Computed values

At the MACE-MPA-0 (machine-learned potential) level, Sr4SiGeO8 [Cmmm, #65] shows an enthalpy of formation of -2.8 eV atom⁻¹.
According to PET-OMat-S (machine-learned potential), CsKCa2Bi2 [P4mm, #99] has an enthalpy of formation of -0.7 eV atom⁻¹.
At the WC level, TiMnGaC [P-6m2, #187] (remark: doubtful: it includes the strain energy of another functional's geometry) shows an enthalpy of formation of -0.5 eV atom⁻¹.
At the MS2 level, AgInGeSe4 [I-4, #82] (remark: doubtful: it includes the strain energy of another functional's geometry) shows an enthalpy of formation of -0.3 eV atom⁻¹.